Task: estimate the LAK + Boltzmann transport result for fluorite AuAl2(110) under a thin melt-quenched SiO2 layer (layer of 39 atoms per nm², mean of 2 samples, 153 Å² surface cell) (remark: the same calculation in r2SCAN missed its lab check on pure metals; a learned potential made the layer; the bare face reconstructs in this cell).
Answer: diffuse scattering fraction 1 - p (0 for specular scattering) 0.825, current-direction-averaged slope of film resistivity versus inverse thickness per surface, thick-film limit 14.66 μΩ cm nm, resistivity increase due to surface scattering times film thickness, per surface, for thick films carrying current along [1-10] 14.73 μΩ cm nm and resistivity increase due to surface scattering times film thickness, per surface, for thick films carrying current along [001] 14.59 μΩ cm nm

Task: estimate the r2SCAN + Boltzmann transport result for clean, atomically flat fcc Rh(211) (primitive surface mesh) (remark: this method missed its lab check).
Answer: diffuse scattering fraction 1 - p (0 for specular scattering) 0.803, current-direction-averaged slope of film resistivity versus inverse thickness per surface, thick-film limit 4.73 μΩ cm nm, resistivity increase due to surface scattering times film thickness, per surface, for thick films carrying current along [01-1] 3.98 μΩ cm nm, resistivity increase due to surface scattering times film thickness, per surface, for thick films carrying current along [1-1-1] 5.48 μΩ cm nm, pre-relaxation diffuseness 1 - p of electron scattering (0 if perfectly specular) 0.786 and surface-scattering contribution to the resistivity–thickness product per surface, thick-film limit, for fully diffuse scattering (p = 0) 5.89 μΩ cm nm

Task: estimate the LAK + Boltzmann transport result for Al-terminated θ-CuAl2(001) under a thin melt-quenched SiO2 layer (layer of 40 atoms per nm², mean of 2 samples, 144 Å² surface cell) (remark: the same calculation in r2SCAN missed its lab check on pure metals; a learned potential made the layer).
Answer: diffuse scattering fraction 1 - p (0 for specular scattering) 0.779 and dρ/d(1/t) per surface in the thick-film limit 15.76 μΩ cm nm

Task: estimate the LAK + Boltzmann transport result for Al-terminated θ-CuAl2(110) with one adsorbed Al atom per cell (cut with its top layer 1.35 Å above the next (Al) layer, termination variant 1, 163 Å² surface cell) (remark: the same calculation in r2SCAN missed its lab check on pure metals).
Answer: diffuse scattering fraction 1 - p (0 for specular scattering) 0.480, current-direction-averaged slope of film resistivity versus inverse thickness per surface, thick-film limit 6.45 μΩ cm nm, resistivity increase due to surface scattering times film thickness, per surface, for thick films carrying current along [001] 5.52 μΩ cm nm, resistivity increase due to surface scattering times film thickness, per surface, for thick films carrying current along [1-10] 7.39 μΩ cm nm, defect cross-section for diffuse scattering 14.5 Å² and defect-induced increase in the resistivity-thickness product, scaled to a defect density of 1 nm⁻² 1.95 μΩ cm nm

Task: estimate the PBEsol + Boltzmann transport result for fcc Al(111) with one adsorbed Al atom per cell (in-plane cell area 111 Å²) (remark: the same calculation in r2SCAN missed its lab check).
Answer: diffuse scattering fraction 1 - p (0 for specular scattering) 0.555, dρ/d(1/t) per surface in the thick-film limit 4.95 μΩ cm nm, defect cross-section for diffuse scattering 7.2 Å² and defect-induced increase in the resistivity-thickness product, scaled to a defect density of 1 nm⁻² 0.64 μΩ cm nm

Task: estimate the PBEsol + Boltzmann transport result for Mo(110) (bcc) + 8.0 at./nm² C (random deposition + anneal) (mean of 2 realizations, slab cross-section 112 Å²) (remark: the same calculation in r2SCAN missed its lab check).
Answer: diffuse scattering fraction 1 - p (0 for specular scattering) 0.771, current-direction-averaged slope of film resistivity versus inverse thickness per surface, thick-film limit 7.90 μΩ cm nm, resistivity increase due to surface scattering times film thickness, per surface, for thick films carrying current along [001] 9.00 μΩ cm nm and resistivity increase due to surface scattering times film thickness, per surface, for thick films carrying current along [1-10] 6.80 μΩ cm nm

Task: estimate the LAK + Boltzmann transport result for CsCl-type IrAl(110) surface with an annealed, randomly deposited N coverage of 7.9 nm⁻² (mean of 2 realizations, slab cross-section 101 Å²) (remark: the same calculation in r2SCAN missed its lab check on pure metals; a wider cell would probably scatter more).
Answer: diffuse scattering fraction 1 - p (0 for specular scattering) 0.523, current-direction-averaged slope of film resistivity versus inverse thickness per surface, thick-film limit 25.54 μΩ cm nm, resistivity increase due to surface scattering times film thickness, per surface, for thick films carrying current along [001] 17.19 μΩ cm nm and resistivity increase due to surface scattering times film thickness, per surface, for thick films carrying current along [1-10] 34.16 μΩ cm nm

Task: estimate the PBEsol + Boltzmann transport result for MnP-type NiSi(010) under a thin melt-quenched Ta layer (layer of 26 atoms per nm², mean of 2 samples, 114 Å² surface cell) (remark: the same calculation in r2SCAN missed its lab check on pure metals; a learned potential made the layer; so thin a layer can crystallize, which makes the result depend on the cell).
Answer: diffuse scattering fraction 1 - p (0 for specular scattering) 0.873, current-direction-averaged slope of film resistivity versus inverse thickness per surface, thick-film limit 18.97 μΩ cm nm, resistivity increase due to surface scattering times film thickness, per surface, for thick films carrying current along [100] 14.42 μΩ cm nm and resistivity increase due to surface scattering times film thickness, per surface, for thick films carrying current along [001] 23.52 μΩ cm nm